We ran r2SCAN meta-GGA on TiNi₁₅Si₄ (P4/mmm) and found that its electrons per atom (filled shells, Ti 3d) is 3.0, its band centre from the Fermi level (filled shells, Ti 3d) is -2.87 eV, its electrons per atom (filled shells, Ni 3d) is 8.9, its band centre from the Fermi level (filled shells, Ni 3d) is -2.17 eV, its electrons per atom (filled shells, Si 3p) is 3.0 and its band centre from the Fermi level (filled shells, Si 3p) is -5.12 eV.

We ran r2SCAN+rVV10 on C16H17NO6 (P-1) and found that its electrons per atom (filled shells, N 2p) is 1.8 and its band centre from the valence band top (filled shells, N 2p) is -8.26 eV.